* cubic TiNiCuAl (F4̄3m), biaxially strained by +0.5% in the (001) plane: SCAN+rVV10 density of states within about 0.2 eV of the Fermi energy 0.479 states/eV per atom, Fermi-surface average of vF 3.445 10⁵ m/s, strain-induced change in total energy 0.357 meV/atom, direction-averaged in-plane stress σip (positive for tension) 0.900 GPa
* MnFe7 (Fm-3m), on the lattice of MnNi7: GGA-PBEsol (remark: doubtful) density of states within about 0.2 eV of the Fermi energy 1.131 states/eV per atom, spin polarization around the Fermi energy -17.29 %, largest single-site spin moment (m_max) 2.436 μ_B
* cubic MgIn₃O (Pm3̄m): HSE density of states within about 0.2 eV of the Fermi energy 0.316 states/eV per atom, second-order elastic constant C11 48.79 GPa, second-order elastic constant C12 49.19 GPa, second-order elastic constant C44 -8.54 GPa
* MgSc2Ir (P4/mmm), on the lattice of MgSc2Ni: HSE density of states within about 0.2 eV of the Fermi energy 0.481 states/eV per atom